Simulation summary

Zr-N cleavage by F⁻(aq) in Zr(OH)3-NHZr(OH)3 (oxidized Zr nitride surface, cluster model), 3 further explicit waters, etchant at 1 mol/L, a path on which the metal first binds the new group
functional: r2SCAN-D4/SMD//B3LYP-D4
remark: this method missed its lab check; includes the metal's uptake of water; the metal may hold too few waters; forms with a further bridge, which can be much lower, were left out
reactant-complex free energy at 25 °C, referenced to the free reactants: -121.5 kJ/mol
relative Gibbs energy of TS1 (Zr-F formation, 25 °C, separated reactants taken as zero): -104.5 kJ/mol
G_rel of the intermediate after coordination of a new non-water ligand to the metal and before bond cleavage (25 °C, reference: separated reactants): -161.0 kJ/mol
ΔG_TS2 relative to the free reactants (Zr-N breaking, T = 25 °C): -110.3 kJ/mol
Gibbs free energy of the product complex relative to the separated reactants at 25 °C: -196.6 kJ/mol

OH⁻-mediated Si–O bond scission in the SiO2 model cluster Si(OH)3-OSiH3 in water, no further explicit waters, etchant at 1 mol/L, associative path
functional: LC-ωPBE-D3(BJ)/SMD//B3LYP-D4
remark: this method missed its lab check; with so few waters the separated reactants lie too high, so the etchant seems too reactive
reactant-complex free energy at 25 °C, referenced to the free reactants: -50.6 kJ/mol
relative Gibbs energy of TS1 (Si-O formation, 25 °C, separated reactants taken as zero): 7.1 kJ/mol
ΔG(separated reactants → intermediate adduct) at 25 °C: -41.5 kJ/mol
ΔG_TS2 relative to the free reactants (Si-O breaking, T = 25 °C): -16.7 kJ/mol
Gibbs free energy of the product complex relative to the separated reactants at 25 °C: -46.0 kJ/mol

aqueous oxidation of the Si-Si bond of SiH2(OH)-SiH2BH3⁻ (a cluster model of boron-doped silicon) by HO2⁻, 3 further explicit waters, etchant at 1 mol/L, multistep oxidation
functional: r2SCAN-D4/SMD//B3LYP-D4
remark: this method missed its lab check; continuum solvation is poor at so high a charge
reactant-complex free energy at 25 °C, referenced to the free reactants: -2.0 kJ/mol
relative Gibbs energy of TS1 (Si-O formation, 25 °C, separated reactants taken as zero): 30.3 kJ/mol
ΔG(separated reactants → intermediate adduct) at 25 °C: 19.2 kJ/mol
Gibbs free energy change from the separate reactants to transition state 2 (Si–O bond formation, Si–Si and O–O bond rupture, H transfer) at 25 °C: 10.6 kJ/mol
Gibbs free energy of the product complex relative to the separated reactants at 25 °C: -520.2 kJ/mol

cleavage of the Si–Sn bond by HF in water for the Si(OH)3-SnH3 cluster model of SiGeSn, 3 further explicit waters, etchant at 1 mol/L, associative path
functional: PBE0-D3(BJ)/SMD//B3LYP-D4
remark: this method missed its lab check
reactant-complex free energy at 25 °C, referenced to the free reactants: 15.4 kJ/mol
Gibbs free energy of the first transition state (Si-F bond formation and H transfer) relative to the separated reactants at 25 °C: 55.1 kJ/mol
G_rel of the 1st intermediate (adduct, T = 25 °C, referenced to separated reactants): 36.1 kJ/mol
ΔG_TS2 relative to the free reactants (Si-Sn breaking, T = 25 °C): 39.6 kJ/mol
Gibbs energy of the 2nd intermediate with respect to the infinitely separated reactants at 25 °C (bond ruptured, new group attached to the centre): 1.3 kJ/mol
TS3 free energy referenced to the free reactants (H transfer, 25 °C): 7.6 kJ/mol